DFT results

formula & space group & system & functional & computed electronic band gap [eV] \\
\hline
PtPd₂Zn₆ & C2/m & - & HISS & 0.00 \\
Co₄ZnIn₃ & P4/mmm & - & HISS & 0.00 \\
1T-TaS₂ & P3̄m1 & -2.25% uniaxial strain along [11-20] & rSCAN & 0.00 \\
ordered Sr₀.₅Ca₀.₅MgAg₂ & Pmm2 & +2.4% biaxial strain in the (010) plane, other dimensions held & DFT-r2SCAN & 0.00 \\
melilite-type Ca₂ZnGe₂O₇ & - & - & DFT-HSE06 & 4.88 \\
Sn₅PbSe₈ & C2/m & - & DFT (LDA) & 0.00 \\
CAl₄Cl₆O & R3m & - & SCAN0 & 4.33 \\
Ag₂SbAlTe₄ & C2 & - & DFT-HSE06 & 1.20 \\